subsurface interstitial Si under the Al-terminated θ-CuAl2(001) surface, 1.4 Si atoms/nm², most stable site 2.15 to 5 Å deep by rev-vdW-DF2 (remark: metastable, as a structure with a displaced host atom lies lower) => frozen-host frequency of the lowest-lying of the three vibrational modes of the silicon atom 200 cm⁻¹, middle of three vibrational eigenfrequencies with only the Si atom free to move 315 cm⁻¹, Si vibrational frequency (highest of three modes, frozen lattice) 328 cm⁻¹